{"formula": "sellaite (MgF2)", "case": "interstitial Fe atom", "xc": "DFT-r2SCAN", "Q_Bader(Fe), q = +3 [e]": 2.09, "Q_Bader(Fe), q = +2 [e]": 1.54, "Q_Bader(Fe), q = +1 [e]": 0.82}